Computed values

LaZn5Ga7 (C2, #5) was studied in DFT-r2SCAN, where its lattice constant a equals 10.59 Å, its lattice constant b equals 8.971 Å and its lattice constant c equals 5.618 Å.
Within HSE12s, the (110) surface of VTc (Pm-3m) (6.3 Å film) is found to have a theoretical band gap of 0.00 eV.
Within DFT (LDA), a (10-10) thin film of BaSr2Au6 (~7 Å slab cut parallel to {11-20} of the hexagonal parent structure, with Pt occupying the outermost Au sites) is found to have a work function of 4.26 eV.
The point defect V_S⁰ (site 3 of 8) in ordered Mg0.125Cd0.5Zn0.375S (Pm, #6) (32-atom cell, chemical potentials of the pure elements) was studied in DFT-r2SCAN, where its formation energy equals 3.61 eV.
Within DFT-HSE06, the point defect Zn_Al (site 2 of 2) in Ag3CuAl2 (P3m1, #156) (substituted fraction x = 1/8) is found to have a substitution energy of -0.09 eV.
Within DFT-r2SCAN, the point defect Ca_Sr (site 1 of 2) in ordered Ba0.25Sr0.75TiO3 (P4/mmm, #123) (substituted fraction x = 1/6) is found to have a substitution energy of 0.41 eV.
ordered Rb0.5K0.5BiO2 (C2, #5) was studied in HISS+SOC, where its theoretical band gap equals 3.38 eV.
A neutral Mo vacancy (site 1 of 4) in MoO3 (P1) (32-atom cell, Mo-rich) was studied in DFT-PBEsol, where its formation energy equals 10.38 eV.
CuAuLi8 (I41/a) was studied in OFR2 (remark: doubtful: it includes the strain energy of another functional's geometry), where its energy of mixing from AuLi4 and CuLi4 in the I4/m structure equals 0.416 meV/atom.
A neutral C vacancy in RbLaSiC4N8 (I-4) (30-atom cell) was studied in DFT-HSE06, where its mean outward shift of the defect site's first shell of neighbours equals -0.605 Å and its largest shift of a host atom equals 1.151 Å.
Within mBEEF, the point defect V_Zr⁰ in Hf2ZrC3 (P-3m1, #164) (supercell of 36 atoms) is found to have a density of states within about 0.4 eV of the Fermi level of 0.282 states/eV per atom.
Within optPBE-vdW, Ti2InN MAX phase (11-20) (film thickness 7.6 Å) is found to have a theoretical band gap of 0.00 eV. When bulk Ti2InN (Cr2AlC type, P63/mmc) is measured, the band gap is 0 eV (a metal, no gap).
Within DFT (LDA), CoNbGe2 (100) (P4/nmm, #129) (film thickness 12.9 Å) is found to have a density of states within about 0.2 eV of the Fermi level of 0.637 states/eV per atom.
A two-dimensional (2D) nanosheet of ZrPtSSe3 (Cm, #8) (2L) was studied in PET-OMat-S+D3(BJ) (machine-learned potential), where its cleavage energy equals 0.46 J/m².
MgV4AlC2 (P-6m2) was studied in PET-OMat-S (machine-learned potential), where its volume equals 12.7 Å³ per atom.
The (110) surface of Bi2Ti2O7 (C2/m) (5.6 Å film) was studied in DFT-HSE06, where its theoretical band gap equals 3.48 eV. Measurements on bulk Bi2Ti2O7 (pyrochlore, Fd-3m) find a band gap of 2.8 eV (approximate).
A two-dimensional (2D) nanosheet of PuBr3-type neodymium tribromide (1 ML) was studied in rVV10+SOC, where its largest spin moment on one atom equals 2.904 μB and its largest orbital moment on one atom, in size equals 1.200 μB.
CsTl2NbTe4 (001) (I-42m, #121) (film thickness 4.5 Å) was studied in r2SCAN+D3(BJ), where its electron affinity equals 3.41 eV.
Within vdW-DF-cx, YGeBi (001) (Cmcm, #63) (film thickness 6.2 Å) (remark: doubtful) is found to have a density of states within about 0.2 eV of the Fermi level of 0.591 states/eV per atom.
ZrPbO4 (110) (I41md, #109) (film thickness 7.4 Å) was studied in TASK, where its theoretical band gap equals 2.18 eV.
The point defect V_Mg⁰ in ordered Mg0.25Cd0.5Zn0.25Se (P-42m, #111) (32-atom cell, chemical potentials of the pure elements) was studied in DFT-r2SCAN, where its formation energy equals 5.24 eV.
Within DFT-PBEsol, Ca2ZrSnP4 (P2/m, #10) is found to have a volume of 21.4 Å³ per atom.
Within DFT-HSE06, Nb2W (001) (I4/mmm, #139) (film thickness 14.6 Å) is found to have a work function of 3.90 eV.
Within DFT-PBEsol, Mn3Ge (10-11) (P63/mmc, #194) (film thickness 15.0 Å) (remark: doubtful) is found to have a density of states within about 0.2 eV of the Fermi level of 1.053 states/eV per atom, a spin polarisation near the Fermi level of 14.40 % and a largest spin moment on one atom of 2.606 μB.